Simulation summary

WC predicts that MgSe2 [R-3m] has a calculated band gap of 0.00 eV.

DFT (r2SCAN) gives YLuP [P4/nmm] a calculated band gap of 0.00 eV.

r2SCAN50 predicts that Bi2TeO6 [Cmce] ((100)-plane biaxial strain: -2%) has a calculated band gap of 5.84 eV.

r2SCAN0 gives WMoO6 [R3m] ((0001) biaxial strain, ε_∥ = -1.5%, ε_⊥ = 0) a calculated band gap of 4.21 eV.

DFT (r2SCAN) predicts that copper germanide (Cu3Ge) [Pm-3m] (P = 9 GPa) has a calculated band gap of 0.00 eV.

r2SCAN+D3(BJ) predicts that C16H8N2 [P-1] has a calculated band gap of 1.53 eV.

r2SCAN+SOC gives MnOs6Ga [P-6m2] (fixed MnNi6Ga cell) a calculated band gap of 0.00 eV.

DFT (LDA) predicts that Sc4CoCu2Ga [R-3m] has a calculated band gap of 0.00 eV.

PBEsol+DMFT predicts that V3S2Te4 [P3m1] has a calculated band gap of 0.00 eV.

rMS-RPBEl predicts that BaSrLaTaO6 [Cm] has a calculated band gap of 3.98 eV.

DFT (r2SCAN) predicts that Hf2Zr2RuRh3 [Pm] (Amm2 configuration, 20% heteroatomic pairs) has a calculated band gap of 0.00 eV.

hybrid DFT (HSE06) predicts that Y2Al3Si2 [C2/m] (-2.4% biaxial strain in the (100) plane) has a calculated band gap of 0.00 eV.

hybrid DFT (HSE06) gives URh2Ge2 [I4/mmm] (+1.6% axial strain in the [100] direction) a calculated band gap of 0.00 eV. Measurements on unstrained URh2Ge2 (phase not stated) find a band gap of 0 eV (a metal, no gap).

hybrid DFT (HSE06) predicts that chalcopyrite copper gallium sulfide [I-42d] (-3% axial strain in the [110] direction) has a calculated band gap of 2.26 eV. Experiment gives unstrained CuGaS2 (chalcopyrite, I-42d) a band gap of 2.4 eV (300 K).

hybrid DFT (HSE06) predicts that Cd2Ga2O5 [R3m] (strained +5.4% in shear between [0001] and [11-20]) has a calculated band gap of 1.32 eV.

DFT (LDA) predicts that Mg6Ni2Ag [P-3m1] has a calculated band gap of 0.00 eV.

hybrid DFT (HSE06) gives platinum monoboride (PtB) [I4/mmm] a calculated band gap of 0.00 eV.

PBEsol+U predicts that Sr3CaO4 [Pm-3m] has a calculated band gap of 3.22 eV.

hybrid DFT (HSE06) gives Fe3MnSi4 [R3] a calculated band gap of 0.00 eV.

HSE06+D3 predicts that SbAlCl6 [C2/m] has a calculated band gap of 4.56 eV.

HSE12s gives Ni5CuIn9 [P31m] a calculated band gap of 0.00 eV.

DFT (r2SCAN) predicts that HfSeI2 [R3m] has a calculated band gap of 1.86 eV.

GW (G0W0 from PBE) predicts that SrPbPCl [Pmm2] has a calculated band gap of 1.19 eV.

hybrid DFT (HSE06) predicts that AlNb2Mo [Fm-3m] has a calculated band gap of 0.00 eV.

DFT (LDA) gives C2N2O [Cmce] a calculated band gap of 4.77 eV.

hybrid DFT (HSE06) predicts that TiCr2Ag9 [P4/mmm] (fixed TiCr2Pt9 cell) has a calculated band gap of 0.00 eV.

DFT (LDA) predicts that Si2H7N3O2 [P-1] has a calculated band gap of 3.29 eV.

hybrid DFT (HSE06) predicts that In4B2N3As3 [P3m1] has a calculated band gap of 0.00 eV.

DFT (PBEsol) gives Rb2CaPbBr6 [Fm-3m] a calculated band gap of 3.61 eV.

mBEEF gives HfVO4 [C2/m] ((001) biaxial strain, ε_∥ = +2.4%, ε_⊥ = 0) a calculated band gap of 1.07 eV.

HSEsol predicts that CsHgAlP2 [C2/m] has a calculated band gap of 1.20 eV.

optPBE-vdW predicts that Li5MnPt6 [Immm] (moments aligned ferromagnetically) has a calculated band gap of 0.00 eV.